First-principles data

| compound | case | functional | remark | lowest segregation energy relative to the same kind of site in bulk NiAl (negative if bound) [eV] |
|---|---|---|---|---|
| Σ7(321)[-111] symmetric tilt GB of CsCl-type NiAl with Ru replacing Al | with 1.09 solute atoms per square nanometre | DFT-r2SCAN | not checked against measurements | -0.62 |